When YSc₂BN₄ (No. 47) is calculated with PET-OMat-S (machine-learned potential), the lowest zone-center optical phonon frequency (negative if imaginary) is -612.3 cm^-1. When Ti2Ni3Cu3 (R32) is calculated with EAM (force field), the lowest zone-center optical phonon frequency (negative if imaginary) is 56.54 cm^-1. When MgZrPd₂ (No. 123) is calculated with HSE06, the lowest zone-center optical phonon frequency (negative if imaginary) is 89.95 cm^-1. We ran PBEsol on CoCu2In3 (P-3m1) and found that its lowest zone-center optical phonon frequency (negative if imaginary) is 71.08 cm^-1. When Cs₂NbO₃F (No. 107) is calculated with vdW-DF2, the lowest zone-center optical phonon frequency (negative if imaginary) is -190.6 cm^-1. We ran PBEsol on CaLaPd₂Si₄ (No. 38) and found that its lowest zone-center optical phonon frequency (negative if imaginary) is 77.24 cm^-1. We ran SevenNet-l3i5 (machine-learned potential) on Zr4C2SO (R-3m) and found that its lowest zone-center optical phonon frequency (negative if imaginary) is 66.59 cm^-1. We ran PET-OMAD-S (machine-learned potential) on LuZrInAl (No. 99) and found that its lowest zone-center optical phonon frequency (negative if imaginary) is 88.09 cm^-1. When Sn₂HgBi₂ (No. 139) is calculated with PBEsol, the lowest zone-center optical phonon frequency (negative if imaginary) is 17.17 cm^-1. When MoFe₅ (No. 189) is calculated with MACE-MPA-0 (machine-learned potential), the lowest zone-center optical phonon frequency (negative if imaginary) is 62.26 cm^-1. When HfNb₃Pt₄Si₄ (No. 6) is calculated with PET-OMat-S (machine-learned potential), the lowest zone-center optical phonon frequency (negative if imaginary) is 82.76 cm^-1. When V11Cu (Immm) is calculated with PET-OMat-S (machine-learned potential), the lowest zone-center optical phonon frequency (negative if imaginary) is 132.3 cm^-1. When B₅N₃PAs (No. 44) is calculated with PET-MAD-S 1.6 (machine-learned potential), the lowest zone-center optical phonon frequency (negative if imaginary) is 184.0 cm^-1. When Zr3Bi2Sn (Cmcm) is calculated with PBEsol, the lowest zone-center optical phonon frequency (negative if imaginary) is 29.04 cm^-1. We ran MACE-MPA-0 (machine-learned potential) on Rh₅Cu₃ (No. 65) and found that its lowest zone-center optical phonon frequency (negative if imaginary) is 82.88 cm^-1. We ran PET-OMat-S (machine-learned potential) on NpPt (No. 63) (+1% (001) biaxial strain) and found that its lowest zone-center optical phonon frequency (negative if imaginary) is 50.49 cm^-1. When MgCdC2N4 (R-3m) is calculated with PET-OMat-S (machine-learned potential), the lowest zone-center optical phonon frequency (negative if imaginary) is 54.23 cm^-1. We ran HSE06 on BaPbRhGe₂ (No. 107) and found that its lowest zone-center optical phonon frequency (negative if imaginary) is 66.96 cm^-1. When 2H-strontium nickelate is calculated with PBEsol, the lowest zone-center optical phonon frequency (negative if imaginary) is -56.87 cm^-1. When potassium peroxide (No. 194) is calculated with PBEsol, the lowest zone-center optical phonon frequency (negative if imaginary) is 80.42 cm^-1, the mean high-frequency relative permittivity is 2.668, the static refractive index n(0) averaged over directions is 1.633 and the signed birefringence (n_ε − n_ω) is 0.057. When Ta3GeN (Cmcm) is calculated with PET-OMat-S (machine-learned potential), the lowest zone-center optical phonon frequency (negative if imaginary) is 78.62 cm^-1. When Zr3Co2Cu (P4/mmm) is calculated with MACE-MPA-0 (machine-learned potential), the lowest zone-center optical phonon frequency (negative if imaginary) is 46.35 cm^-1. We ran SevenNet-l3i5 (machine-learned potential) on Si4Ge3Sn (Pmm2) (+4.5% biaxial strain in the (010) plane, other dimensions held) and found that its lowest zone-center optical phonon frequency (negative if imaginary) is 77.97 cm^-1. We ran PET-OMat-S (machine-learned potential) on TiIrGa₅ (No. 123) and found that its lowest zone-center optical phonon frequency (negative if imaginary) is 89.48 cm^-1.